Compound & Symmetry & System & Method & Remark & Result \\
\hline
diamond-cubic Ge & Fd-3m & Al on Ge's site next to In on Ge's site, net spin 0 μB at charge 0 and 1 μB at charge -1 & HISS & the pair isn't bound at some charges; such values missed their lab check & vertical emission energy if radiative (electron capture at charge 0) 0.61 eV; vertical photoionization energy (electron release from charge -1) 1.00 eV; vertical emission energy if radiative (hole capture at charge -1) 0.06 eV; vertical photoionization energy (hole release from charge 0) 0.45 eV \\
Si(001)-2×1 with all other surface sites capped by H & - & band of the C-Si stretch of SiH3 bonded to C (mixed with the symmetric Si-C stretch of C bonded to four Si; one mode per cell) at the reacting site after the step Si2H6(g) → SiH3* + SiH3* (at the two atoms of one dimer (bare Si and bare C)), 2.4 nm² cell & rev-vdW-DF2 & the product may have lower forms & mean length of the stretching bonds 1.891 Å \\
Si$_3$N$_4$/GaN stack with interfaces on the polar GaN faces & - & N atom (bonded to 1 N at 1.61 Å and 3 Si at 1.74 to 1.99 Å; 1.6 Å from the defect's centre; 4.7 Å into the amorphous Si3N4 from the interface at the Ga face (0001) of GaN) at an N dangling bond (backed by two Si) (charge +1; 3.6 Å into the amorphous Si3N4 from the interface at the Ga face (0001) of GaN) in a stack & hybrid DFT (HSE06) & one small model of the interface & intrinsic-atomic-orbital (IAO) charge of N (ground state) -0.65 e \\
the aqueous equilibrium [Sc(C2H5NO2)(OH)(H2O)4]²⁺ + C2H4NO2⁻ ⇌ [Sc(C2H4NO2)2(H2O)3]⁺ + 2 H2O & - & ligand, in any protonation state: glycinate & r2SCAN-D4/SMD//B3LYP-D4 with no outer waters & the same calculation in ωB97M-V/SMD missed its lab check; the method's mean absolute error on like measurements is 10.1 log units & log10 of the binding constant at 25 °C 10.5 \\
amorphous indium gallium zinc oxide with an atomic ratio of In:Ga:Zn = 2:1:2 & - & O atom (bonded to 2 In and 1 Zn; 2.92 Å from the defect) at interstitial H (charge -1; as a hydroxyl; nearest metals Zn at 2.4 Å, In at 2.5 Å, Zn at 2.6 Å, Zn at 3.0 Å and In at 3.0 Å) & DFT (r2SCAN) & such values missed their lab check; a learned potential made the glass; it may ionize in a larger cell; metals trap two of the electrons, and in HSE06 such forms are almost never as stable as charge +1; includes a lasting rearrangement of the glass & quadrupole coupling C_Q of ¹⁷O -2.86 MHz; field-gradient asymmetry η 0.15 \\
reaction Ni(acac)2(g) + Si2H6(g) → Ni(s) + 2 SiH3OC(CH3)(CHC(CH3)(O))(g) & - & acac: acetylacetonate & optB88-vdW//rev-vdW-DF2 & this method missed its lab check, putting depositions too far uphill & electronic reaction energy -0.92 eV; reaction free energy with each gas at 1 bar (200 °C) -0.97 eV; reaction free energy with each gas at 1 bar (300 °C) -0.99 eV; reaction free energy with each gas at 1 bar (400 °C) -1.01 eV \\
zinc-blende CdTe & F-43m, no. 216 & V$_\text{Cd}$-Br$_\text{Te}$ associate, charge -1, atom: Te with 3 Cd at 2.77 to 2.79 Å, 2.5 Å from the defect & PBEsol ΔSCF on r2SCAN geometries & such values missed their lab check, which had only other elements & core-level Te 3d binding-energy shift (relative to the perfect crystal) -0.66 eV \\
the reaction C2H2* → CHC* + H* on Ir(100) & - & - & harmonic transition-state theory on RPBE//rev-vdW-DF2 & - & log10 of the forward rate constant in s⁻¹ (200 °C) 4.1; log10 of the forward rate constant in s⁻¹ (300 °C) 5.7; log10 of the forward rate constant in s⁻¹ (400 °C) 6.9; log10 of the backward rate constant in s⁻¹ (300 °C, per site at unit coverages) 6.6; log10 of the reaction probability per collision from the gas (300 °C) 0.0 \\
amorphous InGaZnO4 of low density (5.53 g/cm³) & - & O atom (neighbours Zn at 1.93 Å (which has 5 O), Zn at 1.95 Å (5 O), Ga at 1.98 Å (5 O), Zn at 2.36 Å (5 O)), defect-free, quenched sample 5, 1 eV broadening, energy scale calibrated to ZnO's measured peak & r2SCAN with a full core hole & not checked against measurements; a learned potential made the glass & peak cross-section of the O K-edge absorption (1st of 3 peaks) 1.05 Mb; peak cross-section of the O K-edge absorption (2nd of 3 peaks) 0.66 Mb; peak cross-section of the O K-edge absorption (3rd of 3 peaks) 0.74 Mb \\
Si$_3$H$_8$* → SiH$_3$SiHSiH$_3$* + H* on Si-terminated IrSi(011) (b < a < c) with 5.1 F nm⁻² preadsorbed & - & 1.57 nm² cell & harmonic transition-state theory on optB88-vdW//rev-vdW-DF2 & the same calculation in rev-vdW-DF2 missed its lab check on clean surfaces' barriers; a bond is so stretched that an adsorbate may be little more than its pieces; an adsorbed state may be short-lived; the saddle is mainly another motion than the bond's breaking & log10 of the backward rate constant in s⁻¹ (300 °C, per site at unit coverages) 0.7 \\
Pt$_2$Al$_3$ & P-3m1, no. 164 & self-supporting film (orientation (0001), thickness 0.52 nm), 5 atomic layers, both faces Al-terminated and cut 0.97 Å above the next Pt layer & RPBE on rescaled r2SCAN geometries & - & density of states at the Fermi level 0.316 states/(eV atom) \\
gaseous Pt(CH3O)2F4 & - & - & ωB97M-V//ωB97X-D3(BJ) & the singlet is spin-contaminated, so the true gap may be twice this; strong spin-orbit coupling is left out & energy of the singlet relative to the triplet 0.5 kJ/mol \\
organosilicate glass (SiCOH) with CH3/Si = 1 (Si$_{22}$C$_{22}$O$_{33}$H$_{66}$ model) & - & reaction Si-CH3 + HBr → Si-Br + CH4 of one molecule with one Si-CH3 bond, at the bond with the lowest transition state found & r2SCAN+rVV10 & barely checked against measurements; the glass is a bond-switching model; probably about 0.2 eV too low, to judge by coupled cluster on molecules & activation barrier (from the molecule's lowest state beside the bond) 1.31 eV \\
HCl* → Cl* + H* elementary step on the (10-12) facet of NbSi$_2$ (Si termination, 13.7 O/nm² precoverage) & - & 1.53 nm² cell & optB88-vdW//rev-vdW-DF2 & the same calculation in rev-vdW-DF2 missed its lab check on clean surfaces' barriers; the layer has a lower arrangement that the search missed; the surface itself rearranges; counts from the reactant's rearranged layer; the top may be too high, as its layer is in a higher form than the reactant's; may include a further rebuilding of the surface; a lower path, on which other bonds change too, may exist; any barrier to entering the layer is left out; no saddle, as the path falls straight to the products & energy of the proposed path's top relative to the gas-phase reactant -0.27 eV \\
amorphous form of Ga$_2$O$_3$ & - & O atom (bonded to 3 Ga at 1.86 to 1.94 Å) (the higher in coupling of 2 such), defect-free, quenched sample 6 & LAK on r2SCAN geometries & such values missed their lab check; a learned potential made the glass & quadrupole coupling C_Q of ¹⁷O 5.78 MHz \\
reaction Co(tmeda)Cl2* → Co(CH3N(CH2)CH2CH2N(CH3)CH3)Cl2* + H* on Si-terminated CoSi2(111) precovered with 6.1 I per nm² & - & 1.49 nm² cell, tmeda: tetramethylethylenediamine & r2SCAN+rVV10//rev-vdW-DF2 & the same calculation in rev-vdW-DF2 missed its lab check on clean surfaces' barriers; an adsorbed state may be short-lived; the layer rearranges into a higher form than its reference, and a lower one may exist; the search may have missed a lower arrangement of the layer; the barrier may be too low, as DFT didn't follow the whole path & activation barrier from the adsorbed reactant 0.62 eV \\
calcium- and germanium-codoped wurtzite GaN, with 4.17% and 4.17% of cation sites occupied, respectively & - & stress-free, one quasi-random Ga44Ca2Ge2N48 cell, uniform polarization reversal through the layered hexagonal structure & r2SCAN+rVV10 & not checked against measurements & switching barrier 463.2 meV per formula unit; energy of the reversed state relative to the start, with the dopants left in place 1.7 meV per formula unit; spontaneous polarization (half the charge switched along c) 132.2 μC/cm² \\
polar Pca2_1 Hf$_{0.5}$Zr$_{0.5}$O$_2$(001) slab between two RuAl(110) electrodes held at the same potential & - & 8 cation planes thick, ordered alloy, CsCl-type RuAl strained to fit the film, abrupt single-domain model, polarization counted from cubic fluorite, with 1/2 O removed and 1/2 N added for each outermost cation at its top interface, polarized away from the top interface, planes counted from the interface that the polarization points away from & r2SCAN+rVV10 & not checked against measurements & density of states at the Fermi level in cation plane 1 0.089 per eV per cation; density of states at the Fermi level in cation plane 2 0.0048 per eV per cation; density of states at the Fermi level in cation plane 3 0.00033 per eV per cation; density of states at the Fermi level in cation plane 4 2.8e-05 per eV per cation; density of states at the Fermi level in cation plane 5 3.9e-05 per eV per cation; density of states at the Fermi level in cation plane 6 0.00046 per eV per cation \\
MoP & P-6m2, no. 187 & Si impurity, rich limits set by the pure elements or spontaneous vacancies, ignoring other compounds & optB86b-vdW on r2SCAN geometries & the same calculation in r2SCAN missed its lab check & equilibrium activation energy of diffusion by P vacancies, from its most stable site (Mo-rich) 3.69 eV; equilibrium activation energy of diffusion by P vacancies, from its most stable site (P-rich) 5.06 eV \\
aqueous cleavage of the Sn-O bond of Sn(CH3)(OH)2-OSn(OH)2CH3 (a cluster model of a tin-oxo resist) by water & - & 3 further explicit waters, in pure water, hydrolysis & B3LYP-D4/C-PCM & this method missed its lab check; the metal has fewer neighbors than in many solids, so may react far more easily than its film; the metal may hold too few waters; ωB97M-V's barriers on metals are below measured ones; forms with a further bridge, which can be much lower, were left out & Gibbs energy rise at 25 °C (between the two points that set ωB97M-V's barrier) 29.8 kJ/mol \\
fluorinated monoclinic ZrO2(-111), with 18.0 F per nm² & - & top Zr atom (originally bonded to 6 F; already out on the surface, 6.4 Å from its lattice site) carrying 1 dmae (the surface has 1 F fewer; dmae = 2-dimethylaminoethoxide), in a rebuilt form of the surface, 1.33 nm² cell & r2SCAN+rVV10 & the surface has many rebuilt forms, and lower ones may exist; the surface is metastable, as it has a lower form & Bader charge of the Zr atom 2.75 e; total Bader charge of the ligands -0.48 e; outward displacement of the Zr atom -1.26 Å; length of the Zr atom's shortest bond to the surface 2.16 Å; number of the Zr atom's remaining bonds to the surface 3 \\
alpha-quartz SiO$_2$ & - & V$_\text{O}$-F$_\text{O}$ associate, net spin 1 μB at charge +2 and 0 μB at charge +1, in a metastable form at charge +2 & HISS & one charge is never the lowest (negative U); the pair isn't bound at some charges; such barriers missed their lab check, and real ones can be far lower & classical capture barrier from the configuration-coordinate curves (hole capture at charge +1) 0.34 eV \\
nitrided GeO$_2$ film on the Ge(001) substrate & - & added P atom (bonded to 3 O at 1.60 to 1.64 Å; 5.1 Å into the amorphous GeO2 from the interface) at a Ge dangling bond (backed by three O) with P in place of the Ge (charge 0; 5.1 Å into the amorphous GeO2 from the interface) in a stack & r2SCAN ΔSCF on HSE06 geometries & atoms' shifts narrowly missed their lab check; one small model of the interface & core-level P 2p3/2 binding energy (from the valence band maximum of Ge, calibrated to one measured line) 132.10 eV \\
Mo$_3$Si & Pm-3n, no. 223 & Fe$_\text{i}$ & DFT (r2SCAN) & not checked against measurements & solution energy (against bulk Fe) 5.28 eV \\